Q: What does HSE06 on r2SCAN geometries give for an O atom (bonded to 2 Ga and 1 Zn; 3.67 Å from the defect) at an O vacancy (charge +2; the missing O was bonded to 2 In and 1 Zn; nearest metals In at 2.2 Å, Ga at 2.4 Å, Zn at 2.7 Å, Ga at 3.0 Å and In at 3.0 Å) in InGaZnO4 in the amorphous state (remark: such values missed their lab check; a learned potential made the glass)?
A: The C_Q(¹⁷O) is 5.88 MHz.